Calculated properties

[DD-PBE0 on HSE06 geometries] monoclinic HfO2 (space group P21/c), La on Hf's site next to Nb on Hf's site, charge +2, spin 1, about C1 symmetry, nucleus: Nb with 7 O at 1.87 to 2.27 Å, part of the defect, 7.77 Å from the atom with the most spin: net spin on the atom (in its Voronoi cell) = 0.000 electrons